First-principles data

Crystal & Symmetry & Method & Energy of mixing from YScCu2O2Se2 and YScCu2O2Te2 in the P4mm structure [meV/atom] \\
\hline
Cu$_{4}$Sc$_{2}$Y$_{2}$O$_{4}$TeSe$_{3}$ & I4mm, No. 107 & PBEsol & -0.154 \\